First-principles data

According to r²SCAN, Co-B-Fe-Y amorphous alloy (12 at.% B, 11 at.% Fe and 10 at.% Y, balance Co) (remark: a learned potential made the glass) has a mass density (ρ) of 7.611 g/cc, an average coordination number of 12.0, a mean bond length of 2.559 Å and a per-atom formation energy of 0.0125 eV per atom. According to r²SCAN, Fe-B-Sc amorphous alloy (29 at.% B and 7 at.% Sc, balance Fe) (remark: a learned potential made the glass) has a mass density (ρ) of 6.583 g/cc, an average coordination number of 11.8, a mean bond length of 2.454 Å and a per-atom formation energy of -0.0542 eV per atom. At the r2SCAN+rVV10 level, a-Te-Sb-As (39 at.% Sb and 7 at.% As, balance Te) (remark: a learned potential made the glass) shows a mass density (ρ) of 5.879 g/cc, a modulus of elasticity in tension of 22.4 GPa, an average coordination number of 2.75, a mean bond length of 2.875 Å and a per-atom formation energy of 0.0235 eV per atom. At the a learned potential level, a-S-Ge-As-Ga (29 at.% Ge, 16 at.% As and 15 at.% Ga, balance S) shows a mass density (ρ) of 3.876 g/cc, an atomic number density of 41.44 atoms/nm³ and an average coordination number of 3.165. According to r2SCAN+rVV10, amorphous tantalum bismuth oxide (Ta$_{0.57}$Bi$_{0.43}$O$_{2.07}$) (remark: a learned potential made the glass) has a mass density (ρ) of 8.286 g/cc, a modulus of elasticity in tension of 69.7 GPa, a mean number of nearest neighbours around a cation of 5.78, a mean bond length of 2.132 Å and a per-atom formation energy of -2.46 eV per atom. At the r2SCAN+rVV10 level, a-Se-Ge-Te-S (27 at.% Ge, 20 at.% Te and 12 at.% S, balance Se) (remark: a learned potential made the glass) shows a mass density (ρ) of 4.274 g/cc, a modulus of elasticity in tension of 15.5 GPa, an average coordination number of 2.55, a mean bond length of 2.420 Å and a per-atom formation energy of -0.145 eV per atom. At the r²SCAN level, Fe-Ni-P amorphous alloy (34 at.% Ni and 15 at.% P, balance Fe) (remark: a learned potential made the glass) shows a mass density (ρ) of 7.671 g/cc, an average coordination number of 12.3, a mean bond length of 2.532 Å and a per-atom formation energy of -0.116 eV per atom. At the r²SCAN level, a-W$_5$TaB$_4$ (remark: a learned potential made the glass) shows a mass density (ρ) of 15.40 g/cc and a per-atom formation energy of -0.0467 eV per atom.